Simulation summary

compound, space group, functional, remark, mixing enthalpy with respect to F222 ScVAl2Sb2 and F222 ScNbAl2Sb2 [meV per atom]
Sc2NbVAl4Sb4, "C222, orthorhombic", LDA, doubtful: it includes the strain energy of another functional's geometry, -0.693